crystal	symmetry	case	functional	remark	result
reaction (Cp)* → cyclo[CCHCHCHCH]* + H* on Ni/Si-terminated NiSi(010) (axes b < a < c)	-	-	harmonic transition-state theory on optB88-vdW//rev-vdW-DF2	the same calculation in rev-vdW-DF2 missed its lab check on barriers; a much lower path may exist	log10 k_fwd (s⁻¹) at 200 °C 0.0; log10 k_fwd (s⁻¹) at 300 °C 2.5; log10 k_fwd (s⁻¹) at 400 °C 4.3; log10 of the backward rate constant in site⁻¹ s⁻¹ at 300 °C and unit coverages 2.8
Cu	Fm-3m	interstitial H at the 1/2⟨110⟩ 60° dislocation, Burgers vector 1/2⟨110⟩, line along ⟨110⟩, glide plane (111), one defect per 7.6 Å of line	r2SCAN on PBEsol geometries	this method missed its lab check	segregation energy to the dislocation, sign chosen so that positive means attraction 0.13 eV
amorphous In-Ga-Zn oxide (In:Ga:Zn = 3:1:2)	-	Ga atom (with a share of the trapped electrons; neighbours O at 1.86, 1.88 and 1.97 Å; nearest metal In at 2.61 Å; 4.73 Å from the defect) at interstitial H (charge -1; as a hydroxyl; nearest metals In at 2.3 Å, In at 2.4 Å, In at 2.4 Å, In at 2.8 Å and In at 2.9 Å)	HSE06 on r2SCAN geometries	such values missed their lab check; a learned potential made the glass; it may ionize in a larger cell; metals trap two of the electrons, and in HSE06 such forms are almost never as stable as charge +1; the sign means little, as η is near 1	⁷¹Ga NMR quadrupolar coupling parameter C_Q 17.2 MHz; electric field gradient asymmetry parameter 0.99
reaction 1/3 Ru3(CO)12(g) → Ru(s) + 4 CO(g)	-	-	ωB97M(2) with measured sublimation enthalpies	the same calculation in ωB97M-V missed its lab check	enthalpy change of the reaction at 298 K 2.49 eV
amorphous In-Ga oxide (In:Ga = 3:1)	-	O atom (bonded to 3 In and 1 Ga at 1.92 to 2.42 Å) (the higher in coupling of 2 such), defect-free, quenched sample 3	r2SCAN with semicore states	such values missed their lab check; a learned potential made the glass	¹⁷O C_Q 4.85 MHz
B1 MgO with 1 substitutional Be on the Mg sublattice per 16-formula-unit supercell	-	(111) film at -2% biaxial strain, space group Cm, pseudocubic axes a ≤ b ≤ c, single domain at 0 K and fixed strain	r2SCAN+rVV10 with PBEsol's Born charges and ε∞	this method missed its lab check; r2SCAN+rVV10 misses the rise in permittivity seen in real (Be,Mg)O films	⟨εs⟩ 9.29; static dielectric constant εs normal to the film plane 9.88; static εr (E ∥ a) 9.21; εb(0) 9.21; static permittivity εc 9.45
vitreous HfSiO4	-	one N2 molecule, saddle-point configuration at one model cell's migration bottleneck, inside a ring containing 2 Hf, 6 Si and 8 O, centre 1.5 Å from the nearest atom of the guest-free glass, minimum guest–host distance 2.46 Å (N–O)	r2SCAN+rVV10	a learned potential made the glass; bonds of the glass change	ω_harm of the guest (highest mode, fixed host) 2470 cm^-1; 2nd highest harmonic frequency from the guest-only partial Hessian 280 cm^-1; harmonic wavenumber ν̃ of the 3rd highest guest mode in a rigid glass matrix 240 cm^-1; 4th highest guest harmonic frequency in the frozen-host approximation 180 cm^-1; 5th highest guest harmonic frequency in the frozen-host approximation 150 cm^-1
isolated slab with 5 metal-atom layers built from bulk ferroelectric Pca21 HfO2 in the (111) orientation	-	polar axis c, in-plane lattice relaxed, with areas as cut, with 1 × (OH⁻ added on the positive face and H⁺ added on the negative face) per 45 Å² cell	one-shot HSE06 on r2SCAN+rVV10 orbitals and geometries	not checked against measurements	surface formation energy (mean of both faces, relative to the crystal and free H2O at 0 K) 0.9 J/m²; E_rel w.r.t. monoclinic P21/c bulk and H2O(g) at 0 K 329.5 meV per cation; bulk energy of the parent phase with respect to monoclinic P21/c bulk 71.9 meV per cation; H2O adsorption energy per pair of charges placed on the faces, relative to the clean slab (negative if exothermic) -2.296 eV
CH2CO* + O* -> CHCO* + OH* on Rh (111)	-	-	rev-vdW-DF2	this method missed its lab check; a lower path, on which other bonds change too, may exist	ΔE‡ from the separately adsorbed reactants 1.38 eV
1T-HfS2	P-3m1	C on S's site, in the growth that favours it most, with chemical potentials relative to the elements of 0 eV for C and -1.57 eV for S	r2SCAN+rVV10 with HSE06 band edges	not checked against measurements	ΔEf(q = +2) with the Fermi energy at the VBM 2.55 eV; ΔEf(q = +1) with the Fermi energy at the VBM 3.12 eV; ΔEf(q = 0) with the Fermi energy at the VBM 3.91 eV; ΔEf(q = -1) with the Fermi energy at the VBM 4.58 eV; ΔEf(q = -2) with the Fermi energy at the VBM 5.30 eV; defect formation enthalpy with the Fermi energy at midgap 3.44 eV
Ge-I	-	substitutional O dopant, total spin moment of 0 μB in the 0 charge state and 1 μB in the -1 charge state	DD-r2SCAN	it has rearranged away from the named sites; such values missed their lab check	Eem^vert (e⁻ capture, initial q = 0) 0.37 eV; vertical photoionisation energy for electron release from charge state -1 0.54 eV; vertical photoluminescence energy for hole capture at charge -1 0.16 eV; vertical optical ionization energy, hole to the valence band, initial charge state 0 0.34 eV
gas-phase reaction La(vinyl)3 → La(vinyl)2 + vinyl	-	-	PBE0-D3(BJ)	not checked against measurements	ΔH_diss(298 K) of the bond 313.9 kJ mol⁻¹; ΔS_rxn at 298 K and 1 bar 162 J/(mol K)
alpha-GaN	-	substitutional Na on the Ga site	r2SCAN with HSE06 band edges + a polaron self-interaction correction	may be too deep; the host's gap may be too narrow	charge-state transition level (2-/-) referenced to the VBM 1.47 eV; charge-state transition level (2-/-) under the CBM 1.75 eV
single gas-phase pair of neutral Cl and V atoms	-	energies in the center-of-mass system, collision at zero impact parameter, lowest state found	scalar-relativistic MP2	not checked against measurements	classical turning point at 10 eV 1.399 Å; classical turning point at 30 eV 1.188 Å; classical turning point at 100 eV 0.916 Å; classical turning point at 300 eV 0.702 Å; classical turning point at 3000 eV 0.3078 Å
In,Nb-codoped polar orthorhombic HfO2 (Pca2₁) with 6.25% In and 6.25% Nb on the cation sites	-	0 GPa, Hf28In2Nb2O64 quasirandom supercell, single configuration, single domain, 1-axis on the long axis, 3-axis on the polarization vector as defined from cubic fluorite	HSE06 hybrid DFT	not checked against measurements	stiffness tensor element c44 95 GPa; stiffness tensor element c55 84 GPa; stiffness tensor element c66 127 GPa
4H-SiC	P63mc	Fe on C's site, 4H polytype, quasi-cubic (k) C site, charge +2, 2 unpaired electrons, Fe relaxed off the site, no free-carrier scattering, 1e20 defects/cm³, averaged over directions	PBEsol (partly with r2SCAN force constants) + T-matrix and Boltzmann transport	the same calculation in r2SCAN missed its lab check on dopants that give free carriers; the defect's scattering is probably a little low; leaves out scattering by the defect's spin or reorientation; may not be converged in the phonon mesh; from a small supercell, whose images affect the defect strongly; rough, as it relaxed to another structure than r2SCAN's; that move may be an artifact of one k-point; sensitive to a small gap between the defect's levels	phonon thermal conductivity at 200 K 179 W/m·K; phonon thermal conductivity at 400 K 90.0 W/m·K; phonon thermal conductivity at 600 K 65.8 W/m·K
diamond cubic Si	Fd-3m	S on Si's site next to interstitial Cl, charge +1, Cs symmetry	r2SCAN meta-GGA	-	length of the Cl–Si bond at the defect center in a supercell of 64 lattice sites with single-k-point sampling 2.051 Å; average S–Si bond length (3 bonds of the defect S, 64-site supercell, single k-point) 2.323 Å; net spin magnetic moment 0 Bohr magnetons
a-Al2O3 with a surface OH coverage of 7.2 per nm²	-	reaction OH* + Hthd → thd* + H2O (Hthd = 2,2,6,6-tetramethyl-3,5-heptanedione (enol)), surface cell area 2.22 nm²	r2SCAN+rVV10	this method missed its lab check on barriers; one patch of a glass that a learned potential made; the slab has a lower form	transition-state energy relative to the adsorbed state 0.50 eV; transition-state energy relative to the separated reactants -0.97 eV
methylated amorphous SiO2 with 2.8 Si-CH3/nm² and 1.4 OH/nm² (model of SiOCH)	-	reaction O-H* + Ru(tmm)(CO)3 → O-Ru(CO)3(tmm·H)* (Ru(tmm)(CO)3 = tricarbonyl(trimethylenemethane)ruthenium) at a full inhibitor layer of 1,3-dimethylimidazol-2-ylidene (bound by IMe + H* → C5H9N2*; 0.7 per nm²), at a gas pressure of 10 Pa, in a 1.45 nm² simulation cell	transition-state theory on HSE06-D3(BJ)//r2SCAN+rVV10	not checked against measurements; from a constrained structure, not a true saddle; one patch of a glass that a learned potential made; the slab may have a lower form; the true top may be higher; with estimated vibrations	Arrhenius activation energy for reaction from the adsorbed state (250 °C) 1.06 eV; log10 of the rate constant from the adsorbed state in s⁻¹ at 250 °C 2.8; base-10 logarithm of the reverse rate coefficient in s⁻¹ at 250 °C 5.0; log10 of the forward rate per site in s⁻¹ at 250 °C, ignoring the reverse reaction -6.0
the aqueous equilibrium [TaO(OH)4(H2O)]⁻ + H3PO4 ⇌ [Ta(HPO4)(OH)4(H2O)]⁻ + H2O	-	ligand, in any protonation state: phosphate	ωB97M-V/SMD//B3LYP-D4 with 12 explicit outer waters plus a DLPNO-CCSD(T) correction found without them	not checked against measurements, and ωB97M-V/SMD's mean absolute error on binding constants is 1.8 log units	log K value for the reaction at 25 °C 3.3
gaseous ZrCl2(OMe)⁻	-	singlet, anion of: dichloro(methoxo)zirconium	B2GP-PLYP-D3(BJ)//ωB97X-D3(BJ)	-	singlet–triplet electronic energy gap (ET − ES) 0.32 eV
gas-phase DI channel e⁻ + ZnH2 → 2e⁻ + ZnH⁺ + H	-	-	PBE0-D3(BJ)//ωB97X-D3(BJ)	not checked against measurements	thermodynamic threshold energy at 0 K 11.13 eV
gaseous GeMe2F⁻	-	singlet, anion of: fluorodimethylgermanium	ωB97X-D3(BJ)	-	zero-point energy 1.978 eV
single Au atom on freestanding 1H-MoS2 monolayer with two adjacent S column vacancies (four S atoms missing)	-	-	HSE06+rVV10 on r2SCAN+rVV10 geometries	the same calculation in r2SCAN+rVV10 missed its lab check	E_sheet + E_free atom − E_sheet+atom at the most stable site 3.63 eV; saddle-point energy for passing through, measured from the free-atom limit -1.58 eV; most favorable site energy, adatom on the perfect sheet as reference -2.83 eV; ΔETS for passing through the sheet (ref. adatom on pristine sheet) -0.78 eV
O vacancy near the amorphous Al2O3/amorphous SiO2 interface	-	5.2 Å from interface 1 in a-Al2O3, coordinated by 4 Al	TASK	one site in one model; a metastable level in HSE06; not converged with the cell's size; the same calculation in HSE06 missed its lab check	ε(-1/-2) − E_VBM, a-Al2O3 4.41 eV
reaction of HCl with GeH2(OH)(SiH3) in water to give H2O and GeH2Cl(SiH3)	-	1 M in pure H2O, no dissociation, no explicit solvent waters	PBE0-D3(BJ)/SMD//B3LYP-D4	checked against only a few measurements	Gibbs free energy of reaction at 25 °C -58.0 kJ mol⁻¹
Y(SH)3⁺ → Y(SH)2⁺ + SH (gas phase)	-	-	ωB97M-V//ωB97X-D3(BJ)	not checked against measurements	fragmentation energy at 0 K 1.50 eV
CoSi2(111) (bare, Si-Co-Si termination)	-	C atom (bonded to O and 2 C, and to Si of the surface) of intact adsorbed acetone, areal coverage of 0.91 per square nanometer	r2SCAN ΔSCF on r2SCAN+rVV10 geometries	its lab check passed, but had no case like this; a bond of the surface opens	C 1s binding energy (referenced to the Fermi level, calibrated to one measured line) 285.06 eV
β-Ga2O3	C2/m	As on Ga's site, octahedral Ga site, charge +2, no free-carrier scattering, 1e20 defects/cm³, 300 K, relaxation-time approximation	r2SCAN + T-matrix and Boltzmann transport	this method missed its lab check on dopants that give free carriers; the defect's scattering is probably a little low	frequency below which phonons carry 50% of the heat 2.2 THz; MFP below which phonons contribute 50% of the lattice thermal conductivity 85 nm
P-doped silica glass (PSG, atomic P/Si = 1/8, Si32P4O74 supercell)	-	reaction Si-O + HBr → Si-Br + H-O of one molecule with one Si-O bond, a single typical 1.62 Å bond between the attacked Si (bound to 4 O) and the leaving O (bound to 2 Si, bond angle 148°)	r2SCAN+rVV10	this method missed its lab check on reaction energies; the glass is a bond-switching model	ΔrE relative to the infinitely separated molecule and glass, negative if exoergic 1.21 eV
rutile-type TiO2–SnO2 superlattice with (110) interfaces	-	1 and 1 cation planes in turn, stress-free, space group Pm, the ideal rutile cell's axes a ≤ b, single domain at 0 K and fixed strain	DFT-LDA	the same calculation in r2SCAN+rVV10 missed its lab check; the cell is polar, so this may be a frozen ferroelectric's response; undoped rutile TiO2 comes out much too soft	out-of-plane dielectric constant between fields of ±1 MV/cm 23.7; field-induced out-of-plane polarization at 1 MV/cm 2.01 μC/cm2; stored energy density at an out-of-plane field of 1 MV/cm 1.01 J/cm³
Al(N(CH3)2)(CH3)2 adsorbed on Mo(111)	-	-	RPBE//rev-vdW-DF2	the same calculation in rev-vdW-DF2 missed its lab check	E_ads (negative if bound) -2.01 eV; ΔE_form (ref. Al(s), CH4(g), NH3(g), H2(g)) 1.38 eV